{"formula": "orthorhombic Ta₄Re₂MoIr", "sg": "Pmmm", "xc": "PET-OMAD-S (machine-learned potential)", "ΔEf [eV/atom]": -0.38}